Within r²SCAN+rVV10, P4/mmm FeNi(100) on F-43m GaN(110) is found to have a shortest distance across of 1.92 Å and an interface dipole of -0.432 eV.
cubic KNiF3 (100) grown on cubic ZnAl2O4 (100) was studied in r²SCAN+rVV10, where its shortest distance across equals 1.73 Å and its interface dipole equals -2.33 eV.